Calculated properties

At the HSE06 level, P substituting for Te (site 4 of 4) in SiSb4Te7 in P-3m1 (1 in 28) shows a calculated largest spacing between adjacent energy levels near the Fermi level of 0.436 eV and a calculated energy gap between occupied and unoccupied states of 0.000 eV.

At the HSE06 level, Va$_\text{Se}$[0] (site 1 of 2) in trigonal Cd$_{5}$ZnS$_{2}$Se$_{4}$ in P31m (cell size N$_{atoms}$ = 36) shows a calculated largest spacing between adjacent energy levels near the Fermi level of 2.269 eV and a calculated energy gap between occupied and unoccupied states of 2.269 eV.

At the N12-SX level, rhombohedral Y$_{2}$CoNiO$_{6}$ in R-3 shows a calculated largest spacing between adjacent energy levels near the Fermi level of 0.852 eV, a calculated energy gap between occupied and unoccupied states of 0.852 eV and a largest on-site spin moment of 0.877 Bohr magnetons.

According to HSE06, NaSnGaF6 in P312 has a calculated largest spacing between adjacent energy levels near the Fermi level of 5.095 eV and a calculated energy gap between occupied and unoccupied states of 5.095 eV.